First-principles data

| crystal | space group | system | theory | remark | ΔHf [eV per atom] |
|---|---|---|---|---|---|
| Sc4Ru3Ga | R-3m | - | DFT-PBEsol | - | -0.60 |
| ZrNbO4 | C2/m | - | MACE-MPA-0 (machine-learned potential) | - | -2.99 |
| Ti3Sn | I4/mmm | - | PET-OMAD-S (machine-learned potential) | - | -0.33 |
| BaAgSbSe3 | P2_1/m | - | DFT-PBEsol | - | -0.83 |
| CsKMgSnS4 | I222 | - | r2SCAN+rVV10 | - | -1.28 |
| InGa2Te4 | I-42m | - | DFT-PBEsol | - | -0.21 |
| RhPd4 | R-3m | - | PET-OMat-S (machine-learned potential) | - | 0.03 |
| TaMoW2B2 | Cmmm | - | DFT-r2SCAN | - | -0.40 |
| ordered Ga0.2Al0.8As0.8Sb0.2 | I-4m2 | - | PET-MAD-S 1.6+D3(BJ) (machine-learned potential) | - | -0.47 |
| Cu2CrS4 | P-42m | - | DFT (LDA) | doubtful: it includes the strain energy of another functional's geometry | -0.42 |
| Hf2Zr2Zn2In5 | Pm | - | DFT-HSE06 | - | -0.31 |
| Hf5ZrGa2O2 | Amm2 | - | DFT-r2SCAN | - | -1.39 |
| Al4Se3STe2 | Cm | - | PET-OMAD-S+D3(BJ) (machine-learned potential) | - | -0.67 |
| Sc4IrCu2Zn | R-3m | - | DFT-PBEsol | - | -0.51 |
| Pd4Au3 | Immm | - | DFT-r2SCAN | - | -0.09 |
| SrCaSb2O2Se3 | Cm | - | WC | - | -1.53 |
| Mg3Sc3Pd2Au | P-62m | - | DFT (LDA) | doubtful: it includes the strain energy of another functional's geometry | -0.60 |
| ordered In0.8Ga0.2Te | Immm | - | DFT-HSE06 | doubtful: it includes the strain energy of another functional's geometry | -0.32 |
| Ca2CdO3 | P-3m1 | - | DFT (LDA) | doubtful: it includes the strain energy of another functional's geometry | -2.76 |
| Y2PdGa2 | C2/m | - | PET-OMat-S (machine-learned potential) | - | -0.79 |
| NbTeSeI2 | C2/m | two-dimensional crystal, 1L | MACE-MPA-0+D3(BJ) (machine-learned potential) | - | -0.57 |
| Na9Ag3Sb4O16 | P2 | - | DFT-HSE06 | - | -1.40 |
| Ba2PbBr3I3 | P-62m | - | DFT (LDA) | doubtful: it includes the strain energy of another functional's geometry | -1.96 |
| Ga2Al2B3As7 | I-4m2 | - | DFT-HSE06 | - | -0.16 |